Simulation summary

We ran DFT-r2SCAN on Mg3Rh4Hg2H (I4/mmm) (face: (0 0 1)) and found that its weighted surface energy of the Wulff shape is 0.74 J/m^2, its fraction of the Wulff shape covered by the predominant {hkl} family is 61 %, its flatness of the Wulff polyhedron is 3.08, its elongation of the Wulff shape is 1, its ECS sphericity is 0.74 and its energy of formation of a 5 nm nanocrystal is -0.184 eV/atom.
When Zr6Ni7Sn6(101) surface (C222) is calculated with DFT-r2SCAN, the work function is 4.2 eV.
When GeO2 (Pa-3) is calculated with DFT-HSE06, the magnetic moment is 0.0 μ_B/atom.
We ran a learned potential, on slabs that it relaxed and DFT didn't on NaMn2FeO6 (C2/m) and found that its Wulff-averaged surface energy from slabs optimized by a machine learning interatomic potential without DFT relaxation is 0.78 J/m^2, its Wulff area fraction of the main facet family from slabs relaxed with a machine-learning potential but not with DFT is 44 %, its flatness of the equilibrium crystal shape from slabs relaxed with a machine-learning potential rather than DFT is 2.2, its equilibrium morphology elongation (slabs optimised with an ML potential, not with DFT) is 1.02 and its equilibrium morphology sphericity (slabs optimised by ML potential, not by DFT) is 0.82.
We ran DFT-r2SCAN on Ti4ON(310) surface (I41md) and found that its surface energy is 2.3 J/m^2.
When BaNb2WO6 (P-62m) is calculated with DFT-r2SCAN, the computed energy band gap is 1.7 eV.
We ran DFT-r2SCAN on Sr5CaSi2O10(100) surface (P21) (remark: on (100), next to O and Sr) and found that its dissociation barrier of adsorbed H2 (r2SCAN) is 0.15 eV, its EFS(H2 dissociation, adjacent fragments, r²SCAN) is -0.42 eV and its ETS(H2 dissociation, r²SCAN) is -0.02 eV.
When In3SbO6 (R-3) is calculated with DFT-r2SCAN, the magnetic moment is 0.0 μ_B/atom.
We ran DFT-HSE06 on LaDyAl2O6 (Pmn21) (remark: 4f levels left out) and found that its computed smallest valence-to-conduction band separation at the same k-point is 6.29 eV.
We ran DFT-r2SCAN on Na6Sr4CaCdIn6O18 (C2) and found that its V/N is 13 Å³/atom.
We ran DFT-r2SCAN on KTaN2 (I-42d) and found that its formation enthalpy is -1.1 eV/atom.
We ran DFT-PBEsol on Li2Zr5N7 (I4/mmm) and found that its G-modulus is 138 GPa and its Young's modulus E is 343 GPa.
When interstitial Ag in AlW(PO4)3 (R-3) is calculated with DFT-r2SCAN, the relaxation volume of one Ag interstitial is 9.4 Å3 and the Ag-induced change in net cell magnetic moment (one atom added) is 0.99 Bohr magnetons.
We ran r²SCAN+rVV10 on magnesium indium sulfide (Fd-3m) and found that its theoretical density is 4.07 g/cm3, its energy above the lowest-energy combination of other phases is -10 meV per atom and its cohesive energy of the solid is 3.83 eV/atom. When it is measured, the density is 4.132 g/cm³ (spinel, X-ray density).
We ran DFT-r2SCAN on the (104) surface of VCo3Si6 (P-4c2) (no spin) and found that its surface energy is 1.2 J/m^2.
When monoclinic calcium gallate is calculated with DFT-r2SCAN, the theoretical density is 4.37 g/cm3, the energy above the lowest-energy combination of other phases is 1 meV per atom and the cohesive energy of the solid is 5.19 eV/atom.